Simulation summary

We ran HSE06 on r2SCAN geometries on an O atom (neighbours Ga at 1.91 Å (which has 4 O), In at 2.08 Å (4 O), In at 2.22 Å (5 O), In at 2.38 Å (6 O); 2.84 Å from the defect) at an O vacancy holding one H (charge +1; as H on metal; the missing O was bonded to 4 In; nearest metals In at 2.1 Å, In at 2.2 Å, In at 2.6 Å, In at 2.6 Å and In at 3.7 Å) in amorphous indium gallium zinc oxide with an atomic ratio of In:Ga:Zn = 3:1:1 (remark: such values missed their lab check; a learned potential made the glass) and found that its C_Q(¹⁷O) is -2.86 MHz and its asymmetry parameter η of the electric field gradient tensor is 0.70. When an O atom (bonded to 2 Ga and 1 Zn at 1.81 to 1.93 Å) in amorphous gallium zinc oxide with an atomic Ga:Zn ratio of 1:1 (quenched, defect-free, sample ID 3) is calculated with HSE06 on r2SCAN geometries (remark: such values missed their lab check; a learned potential made the glass), the C_Q(¹⁷O) is 5.43 MHz. When an O atom (bonded to 1 In and 2 Ga; 2.97 Å from the defect) at an O vacancy holding one H (charge -1; as H on metal; the missing O was bonded to 1 In, 1 Ga and 1 Zn; nearest metals In at 1.7 Å, Ga at 1.8 Å, Ga at 2.7 Å, Ga at 3.1 Å and In at 3.7 Å) in amorphous In-Ga-Zn oxide (In:Ga:Zn = 3:2:1) is calculated with DFT (r2SCAN) (remark: such values missed their lab check; a learned potential made the glass; metals trap two of the electrons, and in HSE06 such forms are almost never as stable as charge +1; includes a lasting rearrangement of the glass), the C_Q(¹⁷O) is 5.21 MHz and the asymmetry parameter η of the electric field gradient tensor is 0.57. When an O atom (bonded to 2 In and 2 Zn; 3.02 Å from the defect) at an O vacancy with one H 4.2 Å away (charge +1; as H on metal; the missing O was bonded to 3 In and 1 Zn; the metals nearest to the vacant site are In at 2.0 Å, In at 2.3 Å, In at 2.5 Å, Zn at 2.6 Å and Zn at 2.6 Å) in amorphous indium zinc oxide with an atomic In:Zn ratio of 1:1 is calculated with DFT (r2SCAN) (remark: such values missed their lab check; a learned potential made the glass), the C_Q(¹⁷O) is -2.12 MHz and the asymmetry parameter η of the electric field gradient tensor is 0.77. When an O atom (bonded to 1 Ga and 3 Zn; 3.42 Å from the defect) at interstitial H (charge +1; as a hydroxyl; nearest metals Zn at 2.4 Å, Zn at 2.4 Å, Zn at 2.5 Å, Ga at 2.6 Å and Zn at 2.6 Å) in amorphous In-Ga-Zn oxide (In:Ga:Zn = 1:3:6) is calculated with HSE06 on r2SCAN geometries (remark: such values missed their lab check; a learned potential made the glass; the sign means little, as η is near 1), the C_Q(¹⁷O) is 2.52 MHz. We ran HSE06 on r2SCAN geometries on an O atom (bonded to 3 In at 2.11 to 2.27 Å) in amorphous In-Ga-Zn oxide (In:Ga:Zn = 10:1:1) (defect-free, quenched sample 7) (remark: such values missed their lab check; a learned potential made the glass) and found that its C_Q(¹⁷O) is -3.32 MHz. We ran HSE06 on r2SCAN geometries on an O atom (bonded to 3 In and 1 Zn; 3.20 Å from the defect) at an O vacancy holding two H (charge 0; as two H on metals; the missing O was bonded to 4 In; nearest metals In at 1.9 Å, In at 2.1 Å, In at 2.4 Å, In at 2.6 Å and In at 3.4 Å) in amorphous indium zinc oxide with an atomic In:Zn ratio of 2:1 (remark: such values missed their lab check; a learned potential made the glass) and found that its C_Q(¹⁷O) is 2.41 MHz. We ran LAK on r2SCAN geometries on an O atom (bonded to 2 In and 1 Zn; 3.91 Å from the defect) at interstitial H (charge +1; as a hydroxyl; nearest metals Zn at 2.4 Å, In at 2.6 Å, In at 2.7 Å, Zn at 2.9 Å and Zn at 3.0 Å) in amorphous In-Ga-Zn oxide (In:Ga:Zn = 1:1:2) (remark: such values missed their lab check; a learned potential made the glass) and found that its C_Q(¹⁷O) is 3.26 MHz. We ran HSE06 on r2SCAN geometries on an O atom (bonded to 2 Ga and 2 Zn; 2.65 Å from the defect) at an O vacancy with one H 2.1 Å away (charge +1; as H on metal; the missing O was bonded to 3 Ga; the metals nearest to the vacant site are Ga at 1.9 Å, Ga at 2.2 Å, Ga at 2.4 Å, Zn at 2.6 Å and Zn at 2.7 Å) in amorphous gallium zinc oxide with an atomic Ga:Zn ratio of 1:2 (remark: such values missed their lab check; a learned potential made the glass) and found that its C_Q(¹⁷O) is -2.37 MHz. When an O atom (bonded to 2 In and 2 Zn at 1.98 to 2.24 Å) in amorphous In-Zn oxide (In:Zn = 1:2) (defect-free, quenched sample 7) is calculated with HSE06 on r2SCAN geometries (remark: such values missed their lab check; a learned potential made the glass), the C_Q(¹⁷O) is -3.14 MHz. We ran HSE06 on r2SCAN geometries on an O atom (bonded to 4 In; 3.49 Å from the defect) at an O vacancy holding two H (charge 0; as two H on metals; the missing O was bonded to 4 In; nearest metals In at 2.1 Å, In at 2.2 Å, In at 2.4 Å, In at 2.9 Å and In at 3.9 Å) in amorphous form of In2O3 (remark: such values missed their lab check; a learned potential made the glass) and found that its C_Q(¹⁷O) is 2.81 MHz. When an O atom (bonded to 4 In at 2.13 to 2.33 Å) in amorphous indium zinc oxide with an atomic In:Zn ratio of 5:1 (quenched, defect-free, sample ID 6) is calculated with DFT (r2SCAN) (remark: such values missed their lab check; a learned potential made the glass), the C_Q(¹⁷O) is 1.97 MHz and the asymmetry parameter η of the electric field gradient tensor is 0.41. When an O atom (bonded to 1 In and 2 Ga; 3.04 Å from the defect) at interstitial H (charge +1; as a hydroxyl; nearest metals Ga at 2.4 Å, In at 2.6 Å, In at 2.7 Å, In at 3.4 Å and In at 3.6 Å) in amorphous indium gallium oxide with an atomic In:Ga ratio of 3:1 is calculated with DFT (r2SCAN) (remark: such values missed their lab check; a learned potential made the glass), the C_Q(¹⁷O) is 4.67 MHz and the asymmetry parameter η of the electric field gradient tensor is 0.78. We ran DFT (r2SCAN) on an O atom (bonded to 3 In and 1 Zn; 2.88 Å from the defect) at interstitial H (charge -1; as H on metal; nearest metals Zn at 1.6 Å, In at 1.9 Å, Zn at 2.4 Å, Zn at 3.1 Å and Zn at 3.4 Å) in amorphous indium zinc oxide with an atomic In:Zn ratio of 1:3 (remark: such values missed their lab check; a learned potential made the glass; usually not the lowest form at this charge) and found that its C_Q(¹⁷O) is 2.10 MHz and its asymmetry parameter η of the electric field gradient tensor is 0.85. We ran HSE06 on r2SCAN geometries on an O atom (bonded to 1 Ga and 2 Zn; 3.16 Å from the defect) at an O vacancy holding one H (charge +1; as H on metal; the missing O was bonded to 2 In and 1 Zn; nearest metals In at 2.0 Å, Zn at 2.1 Å, In at 2.1 Å, Zn at 2.9 Å and Ga at 3.6 Å) in amorphous indium gallium zinc oxide with an atomic ratio of In:Ga:Zn = 2:1:2 (remark: such values missed their lab check; a learned potential made the glass) and found that its C_Q(¹⁷O) is 4.42 MHz. We ran HSE06 on r2SCAN geometries on an O atom (bonded to 2 Ga; to 3 Ga without the defect; 1.83 Å from the defect) at interstitial H (charge +1; as a hydroxyl; nearest metals Ga at 2.4 Å, Ga at 2.5 Å, Ga at 2.7 Å, Ga at 3.1 Å and Ga at 3.4 Å) in amorphous gallium zinc oxide with an atomic Ga:Zn ratio of 5:1 (remark: such values missed their lab check; a learned potential made the glass; includes a lasting rearrangement of the glass; the sign means little, as η is near 1) and found that its C_Q(¹⁷O) is -5.36 MHz.